Simulation summary

formula	case	functional	remark	lowest harmonic normal-mode frequency within the band [cm^-1]	maximum harmonic wavenumber among the band's modes [cm^-1]
hydroxylated (-111) surface of monoclinic HfO$_2$ with 2.3 terminal OH/nm² and 2.3 bridging OH/nm²	band of the bend of OH bonded to two Hf (the higher in wavenumber of 2 such; 2 modes per cell) at the reacting site before the step O-H* + HfBr4 → O-HfBr3* + HBr, 1.3 nm² surface cell	r2SCAN+rVV10	such values missed their lab check in r2SCAN+rVV10	1080	1089